Within HSE06 on r²SCAN geometries, an O atom (bonded to 1 In, 1 Ga and 1 Zn at 1.91 to 2.44 Å) in amorphous In-Ga-Zn oxide (In:Ga:Zn = 1:4:1) (defect-free, quenched sample 3) (remark: such values missed their lab check; a learned potential made the glass) is found to have a ¹⁷O C_Q of 5.32 MHz.